DFT results

## F–Ar pair (neutral atoms, isolated), ΔE = E_pair − ΣE_atom, lowest electronic state identified
scalar-relativistic r2SCAN results
remark: not checked against measurements
interatomic potential energy U(r) at r = 0.1 Å: 11919.7 eV
interatomic potential energy U(r) at r = 0.125 Å: 8367.7 eV
interatomic potential energy U(r) at r = 0.15 Å: 6172.0 eV
interatomic potential energy U(r) at r = 0.2 Å: 3641.2 eV
interatomic potential energy U(r) at r = 0.25 Å: 2290.9 eV
interatomic potential energy U(r) at r = 0.3 Å: 1521.0 eV

## O–W pair (neutral atoms, isolated), ΔE = E_pair − ΣE_atom, lowest electronic state identified
scalar-relativistic CCSD(T) results
remark: not checked against measurements; lacks spin-orbit coupling, which matters here
interatomic potential energy U(r) at r = 0.8 Å: 144.1 eV
interatomic potential energy U(r) at r = 0.9 Å: 80.17 eV
interatomic potential energy U(r) at r = 1 Å: 43.61 eV
interatomic potential energy U(r) at r = 1.1 Å: 21.74 eV
interatomic potential energy U(r) at r = 1.2 Å: 8.515 eV
interatomic potential energy U(r) at r = 1.3 Å: 0.591 eV

## isolated Mo⁰–Mo⁰ atom pair, ΔE = E_pair − ΣE_atom, lowest electronic state identified
scalar-relativistic ωB97M-V results
remark: not checked against measurements
interatomic potential energy U(r) at r = 0.7 Å: 860.2 eV
interatomic potential energy U(r) at r = 0.8 Å: 514.4 eV
interatomic potential energy U(r) at r = 0.9 Å: 302.1 eV
interatomic potential energy U(r) at r = 1 Å: 176.9 eV
interatomic potential energy U(r) at r = 1.1 Å: 103.5 eV
interatomic potential energy U(r) at r = 1.2 Å: 59.72 eV

## an isolated pair of neutral Si and Au atoms, lowest electronic state found, relative to the separate atoms
scalar-relativistic r2SCAN results
remark: not checked against measurements
interatomic potential energy U(r) at r = 1.2 Å: 48.45 eV
interatomic potential energy U(r) at r = 1.3 Å: 29.52 eV
interatomic potential energy U(r) at r = 1.4 Å: 17.41 eV
interatomic potential energy U(r) at r = 1.5 Å: 9.571 eV
interatomic potential energy U(r) at r = 1.6 Å: 4.469 eV
interatomic potential energy U(r) at r = 1.8 Å: -0.914 eV

## Li–Ba pair (neutral atoms, isolated), ΔE = E_pair − ΣE_atom, lowest electronic state identified
scalar-relativistic CCSD(T) results
remark: not checked against measurements
interatomic potential energy U(r) at r = 2.6 Å: 0.730 eV
interatomic potential energy U(r) at r = 2.8 Å: 0.379 eV
interatomic potential energy U(r) at r = 3 Å: 0.054 eV

## an isolated pair of neutral Ar and Ag atoms, lowest electronic state found, relative to the separate atoms
scalar-relativistic r2SCAN results
remark: not checked against measurements
interatomic potential energy U(r) at r = 1.2 Å: 53.04 eV
interatomic potential energy U(r) at r = 1.3 Å: 35.54 eV
interatomic potential energy U(r) at r = 1.4 Å: 23.78 eV
interatomic potential energy U(r) at r = 1.5 Å: 15.85 eV
interatomic potential energy U(r) at r = 1.6 Å: 10.54 eV
interatomic potential energy U(r) at r = 1.8 Å: 4.673 eV

## an isolated pair of neutral Na and In atoms, lowest electronic state found, relative to the separate atoms
scalar-relativistic PBE0 results
remark: not checked against measurements
interatomic potential energy U(r) at r = 1.1 Å: 61.60 eV
interatomic potential energy U(r) at r = 1.2 Å: 39.87 eV
interatomic potential energy U(r) at r = 1.3 Å: 26.37 eV
interatomic potential energy U(r) at r = 1.4 Å: 17.87 eV
interatomic potential energy U(r) at r = 1.5 Å: 12.38 eV
interatomic potential energy U(r) at r = 1.6 Å: 8.742 eV

## F–Xe pair (neutral atoms, isolated), ΔE = E_pair − ΣE_atom, lowest electronic state identified
scalar-relativistic r2SCAN results
remark: not checked against measurements
interatomic potential energy U(r) at r = 0.5 Å: 950.8 eV
interatomic potential energy U(r) at r = 0.6 Å: 546.2 eV
interatomic potential energy U(r) at r = 0.7 Å: 335.7 eV
interatomic potential energy U(r) at r = 0.8 Å: 211.6 eV
interatomic potential energy U(r) at r = 0.9 Å: 131.0 eV
interatomic potential energy U(r) at r = 1 Å: 79.85 eV

## Al–Cr pair (neutral atoms, isolated), ΔE = E_pair − ΣE_atom, lowest electronic state identified
scalar-relativistic MP2 results
remark: not checked against measurements
interatomic potential energy U(r) at r = 2.4 Å: -0.644 eV

## Ne–Ge pair (neutral atoms, isolated), ΔE = E_pair − ΣE_atom, lowest electronic state identified
scalar-relativistic ωB97M-V results
remark: not checked against measurements
interatomic potential energy U(r) at r = 1 Å: 49.56 eV
interatomic potential energy U(r) at r = 1.1 Å: 30.21 eV
interatomic potential energy U(r) at r = 1.2 Å: 18.79 eV
interatomic potential energy U(r) at r = 1.3 Å: 11.94 eV
interatomic potential energy U(r) at r = 1.4 Å: 7.751 eV
interatomic potential energy U(r) at r = 1.5 Å: 5.121 eV

## Al–Zr pair (neutral atoms, isolated), ΔE = E_pair − ΣE_atom, lowest electronic state identified
scalar-relativistic LDA results
remark: not checked against measurements
interatomic potential energy U(r) at r = 1.1 Å: 68.48 eV
interatomic potential energy U(r) at r = 1.2 Å: 44.51 eV
interatomic potential energy U(r) at r = 1.3 Å: 28.73 eV
interatomic potential energy U(r) at r = 1.4 Å: 18.50 eV
interatomic potential energy U(r) at r = 1.5 Å: 11.63 eV
interatomic potential energy U(r) at r = 1.6 Å: 7.027 eV

## He–Cl pair (neutral atoms, isolated), ΔE = E_pair − ΣE_atom, lowest electronic state identified
scalar-relativistic Hartree-Fock results
remark: not checked against measurements
interatomic potential energy U(r) at r = 1.2 Å: 6.803 eV
interatomic potential energy U(r) at r = 1.3 Å: 4.972 eV
interatomic potential energy U(r) at r = 1.4 Å: 3.622 eV
interatomic potential energy U(r) at r = 1.5 Å: 2.627 eV
interatomic potential energy U(r) at r = 1.6 Å: 1.895 eV
interatomic potential energy U(r) at r = 1.8 Å: 0.968 eV

## Sb–I pair (neutral atoms, isolated), ΔE = E_pair − ΣE_atom, lowest electronic state identified
scalar-relativistic r2SCAN results
remark: not checked against measurements
interatomic potential energy U(r) at r = 0.8 Å: 777.7 eV
interatomic potential energy U(r) at r = 0.9 Å: 496.0 eV
interatomic potential energy U(r) at r = 1 Å: 317.1 eV
interatomic potential energy U(r) at r = 1.1 Å: 206.3 eV
interatomic potential energy U(r) at r = 1.2 Å: 137.3 eV
interatomic potential energy U(r) at r = 1.3 Å: 93.12 eV

## Mo–Rh pair (neutral atoms, isolated), ΔE = E_pair − ΣE_atom, lowest electronic state identified
scalar-relativistic CCSD(T) results
remark: not checked against measurements
interatomic potential energy U(r) at r = 1.1 Å: 110.8 eV
interatomic potential energy U(r) at r = 1.2 Å: 65.75 eV
interatomic potential energy U(r) at r = 1.3 Å: 38.09 eV
interatomic potential energy U(r) at r = 1.4 Å: 21.07 eV
interatomic potential energy U(r) at r = 1.5 Å: 10.73 eV
interatomic potential energy U(r) at r = 1.6 Å: 4.558 eV

## Fe–Y pair (neutral atoms, isolated), ΔE = E_pair − ΣE_atom, lowest electronic state identified
scalar-relativistic MP2 results
remark: not checked against measurements; less sure, as one determinant describes the pair poorly
interatomic potential energy U(r) at r = 2 Å: 1.252 eV

## an isolated pair of neutral O and Cs atoms, lowest electronic state found, relative to the separate atoms
scalar-relativistic ωB97M-V results
remark: not checked against measurements
interatomic potential energy U(r) at r = 0.2 Å: 7990.5 eV
interatomic potential energy U(r) at r = 0.25 Å: 4922.5 eV
interatomic potential energy U(r) at r = 0.3 Å: 3253.2 eV
interatomic potential energy U(r) at r = 0.35 Å: 2269.2 eV
interatomic potential energy U(r) at r = 0.4 Å: 1627.9 eV
interatomic potential energy U(r) at r = 0.45 Å: 1181.3 eV